Crystal, System, Theory, Remark, Piezoelectric charge coefficient (d31) [pm/V], Piezoelectric charge coefficient (d15) [pm/V]
Ca-Nb co-doped wurtzite GaN with 25% Ca and 12.5% Nb on the cation sites, "no applied stress, one SQS realization with cell contents Ga₃₀Ca₁₂Nb₆N₄₈, uniformly poled (one domain)", r²SCAN, the same calculation in r2SCAN+rVV10 missed its lab check, -3.2, -8.1